With r²SCAN+SOC, we obtain for NiCu2Ir2 (C2/m, No. 12) a D(E) averaged from about 0.2 eV below to about 0.2 eV above EF of 0.845 states/eV per atom, a maximum spin magnetic moment on a single atom of 0.454 Bohr magnetons and a largest single-atom μ_orb (magnitude) of 0.043 Bohr magnetons.
With r2SCAN, we obtain for AlCu2Pt (P4/mmm, No. 123) a D(E) averaged from about 0.2 eV below to about 0.2 eV above EF of 0.374 states/eV per atom, a mean magnitude of the group velocity on the Fermi surface of 6.976 10⁵ m/s, an intraband plasma frequency ωp (isotropic average) of 6.856 eV, an in-plane Drude plasma frequency of 7.331 eV, a Drude plasma frequency for light polarized along c of 5.792 eV and a ρ0λ averaged over transport directions of 8.601 10⁻¹⁶ Ω m².
With PET-OMAD-S (machine-learned potential), we obtain for alpha-dilithium oxide (+2.4% uniaxial strain along [110]) a κl,avg (300 K) of 16.23 W/mK and an isotropic average of the lattice thermal conductivity tensor at 300 K in the absence of isotopic disorder of 16.62 W/mK.
Calculations on SnGeSi4 (P3m1) with rMS-RPBEl yield an E_form of 0.1 eV atom⁻¹.
Calculations on GaAlBP3 (Imm2) with PBEsol (remark: doubtful) yield an ε∞ (isotropic average) of 10.33 and a direction-averaged n(0) of 3.214.
Calculations on La6Sb3Se2S (C2/m) (+3% uniaxial strain along [010], other dimensions held) with PBEsol yield a D(E) averaged from about 0.4 eV below to about 0.4 eV above EF of 0.483 states/eV per atom, an energy relative to the unstrained structure of 12.52 meV atom⁻¹ and a uniaxial stress σ (positive in tension) of 4.140 GPa.
Calculations on BiIr2Hf2Sb (P-4m2, No. 115) with r2SCAN yield an atomic volume of 21 Å³/atom.
Calculations on AlGaSrSe4 (P4/nbm, No. 125) with PBEsol yield a Debye temperature (elastic) of 237.2 K.
Calculations on CoSrO6Br (P312, No. 149) (-0.5% uniaxial strain along [0001]) with DD-RSH-CAM yield a calculated Eg of 4.7 eV.
Calculations on Al6P5As (C222, No. 21) with BEEF-vdW yield an atomic volume of 21 Å³/atom.
With PBEsol, we obtain for CaLaCu2As2 (P-3m1) (remark: without LO-TO splitting) an ω_max(Γ) of 239 cm⁻¹.
With PBEsol, we obtain for Ru3NbTaHf (P4mm, No. 99) a D(E) averaged from about 0.2 eV below to about 0.2 eV above EF of 0.844 states/eV per atom, an isotropic shear modulus μ (Hill approximation) of 80.07 GPa, a Hill-averaged Young's modulus of 216.2 GPa, an elastic constant C11 of 370.6 GPa, an elastic constant C12 of 158.0 GPa and an elastic constant C13 of 202.0 GPa.